Task: estimate the r2SCAN+rVV10 result for the (10-10) facet of Mo5Ru in P-3m1.
Answer: work function 4.17 eV